DFT results

MnCoAl2 [I4/mmm]
functional: r2SCAN
E_form: -0.35 eV per atom